First-principles data

[PET-OMat-S (machine-learned potential)] InGaS3 (Cm): cell volume per atom = 25.3 A^3/atom